## acetic acid on the clean GaSb(110) surface, not dissociated, surface concentration 0.63E14 cm-2
RPBE-D3//r2SCAN+rVV10 results
remark: the same calculation in r2SCAN+rVV10 missed its lab check
E_ads (negative for stable adsorption): -0.61 eV

## RhF6 adsorbed on Rh(111) precovered with 9.9 F per nm², 1.01 nm² cell
RPBE//rev-vdW-DF2 results
remark: the same calculation in rev-vdW-DF2 missed its lab check on clean surfaces
adsorption energy (negative values indicate binding): -0.92 eV
change in adsorption energy relative to the clean surface (positive = weaker binding): 2.14 eV

## clean monoclinic ZrO2(001) substrate after MoO2Cl2 adsorption, not dissociated, surface concentration 0.93E14 cm-2
RPBE-D3//r2SCAN+rVV10 results
remark: not checked against measurements; partly dissociated, with a bond stretched by over 18%; the surface is metastable, as it has a lower form; at best metastable, as a reacted form is lower in r2SCAN+rVV10; a bond of the surface opens
E_ads (negative for stable adsorption): -2.21 eV

## WO2Cl2* on CH3-precovered Si-terminated t-WSi2(112) (4.8 CH3 per nm²), periodic surface cell of 1.24 square nanometres
RPBE//rev-vdW-DF2 results
remark: the same calculation in rev-vdW-DF2 missed its lab check on clean surfaces; the surface itself rearranges; the layer rearranges into a higher form than its reference, and a lower one may exist
adsorption energy (negative values indicate binding): 1.35 eV

## adsorbed AlClF2 on Al-terminated NiAl(100)
rev-vdW-DF2 results
remark: this method missed its lab check
adsorption energy (negative values indicate binding): -2.73 eV
formation energy ΔE_f with respect to solid aluminum and gaseous HCl, HF and H2: -6.21 eV

## Hf(NMe2)4 adsorbed on GaN(10-10), with one F on each top Ga and one H on each top N, coverage 1.01 per nm², intact
ωB97M-V//r2SCAN+rVV10 results
remark: not checked against measurements; at best metastable, as a reacted form is lower in r2SCAN+rVV10
E_ads (negative for stable adsorption): -1.89 eV

## SiH4 on CO-precovered (5.7 nm⁻²) Ni-terminated δ-Ni2Si(100), b<a<c, periodic surface cell of 1.05 square nanometres
r2SCAN+rVV10//rev-vdW-DF2 results
remark: the same calculation in rev-vdW-DF2 missed its lab check on clean surfaces; the layer rearranges into a higher form than its reference, and a lower one may exist; it may split as it lands
adsorption energy (negative values indicate binding): -1.56 eV
change in adsorption energy relative to the clean surface (positive = weaker binding): 0.45 eV

## Rh(CH2CHCH2)(CO)2 adsorbed on Si-terminated MnP-type RhSi(011) (axes b < a < c) precovered with 7.6 CH3 per nm², periodic surface cell of 1.58 square nanometres
rev-vdW-DF2 results
remark: this method missed its lab check on clean surfaces; the layer rearranges into a higher form than its reference, and a lower one may exist; the search may have missed a lower arrangement of the layer
adsorption energy (negative values indicate binding): -0.79 eV
change in adsorption energy relative to the clean surface (positive = weaker binding): 2.03 eV

## cyclo[CH(SiI3)CHCHCHCH] on the Si-terminated ZrSi2 (021) facet (axis convention c < a < b)
r2SCAN+rVV10//rev-vdW-DF2 results
remark: the same calculation in rev-vdW-DF2 missed its lab check
adsorption energy (negative values indicate binding): -1.87 eV
formation energy ΔE_f with respect to gaseous HI, SiH4, CH4 and H2: 2.62 eV

## clean monoclinic HfO2(-111) substrate after HfI4 adsorption, not dissociated, surface concentration 0.76E14 cm-2
RPBE-D3//r2SCAN+rVV10 results
remark: not checked against measurements
E_ads (negative for stable adsorption): -3.07 eV

## AlH3(N(CH3)3) adsorbed on Al-terminated D023-ZrAl3(110)
optB88-vdW//rev-vdW-DF2 results
remark: the same calculation in rev-vdW-DF2 missed its lab check; some starts fell apart, so it may be short-lived
adsorption energy (negative values indicate binding): -1.66 eV
formation energy ΔE_f with respect to solid aluminum and gaseous CH4, NH3 and H2: 0.73 eV

## atomic I adsorbed on Ru/Si-terminated CsCl-type RuSi(110) precovered with 3.1 PF3 per nm², 0.97 nm² cell
optB88-vdW//rev-vdW-DF2 results
remark: the same calculation in rev-vdW-DF2 missed its lab check on clean surfaces
adsorption energy (negative values indicate binding): -2.61 eV
change in adsorption energy relative to the clean surface (positive = weaker binding): 0.06 eV